DFT results

With r²SCAN+rVV10 with PBEsol's Born charges and ε∞, we obtain for r-TiO<sub>2</sub> (rutile phase) ((110) film at -0.5% biaxial strain, space group Imma, the ideal rutile cell's axes a ≤ b, single domain at 0 K and fixed strain) (remark: this method missed its lab check; its symmetry isn't settled; undoped rutile TiO2 comes out much too soft) a ⟨ε<sub>s</sub>⟩ of 246, a static ε<sub>r</sub> perpendicular to the film surface of 297, a zero-frequency relative permittivity along a of 221, a static dielectric tensor component ε<sub>bb</sub> of 221 and a static permittivity ε<sub>c</sub> of 295.
With ωB97X-D3(BJ), we obtain for the gas-phase protolysis Rh(C2H4)2Cp + N2H4 → Rh(NH2NH)(C2H4)2 + CpH a length of the new rhodium–nitrogen bond in the first reaction product of 2.00 Å, a Rh-N Mayer BO (bond formed, product 1) of 1.22, a Hirshfeld stockholder charge on the first product's rhodium atom of 0.26 e, a H–C internuclear separation for the new bond in the second-listed product of 1.11 Å and a second-product Mayer bond order for the newly created H–C bond of 0.92.
With PBEsol ΔSCF on r²SCAN geometries, we obtain for the fluorine–aluminum complex (F<sub>i</sub>–Al<sub>Ga</sub>) in monoclinic IGZO (InGaZnO<sub>4</sub>) (No. 10) (Ga and Zn ordered in rows, charge -1, atom: F with 1 Al at 1.82 Å, 2 Zn at 2.00 Å and 2 O at 2.27 Å, part of the defect) (remark: such values missed their lab check, which had only other elements) a F 1s core-level binding energy shift relative to substitutional F on the O site in charge state +1 of -1.58 eV.
With RPBE//rev-vdW-DF2, we obtain for SiI2OC(CH3)(CHC(CH3)(O)) adsorbed on Si-terminated PtSi(011) (axes b < a < c) (remark: the same calculation in rev-vdW-DF2 missed its lab check) a formation energy, gas references CH<sub>4</sub>, H<sub>2</sub>O, SiH<sub>4</sub>, HI and H<sub>2</sub> of 3.41 eV.